DFT results

DFT (PBEsol) run on SrPd3B (Imma) finished: E_f = -0.46 eV atom⁻¹